Computed values

When As1 Pt1 Sb1 (P2_1/c, No. 14) is calculated with SevenNet-l3i5 (machine-learned potential), the volume is 21.8 Å³ per atom.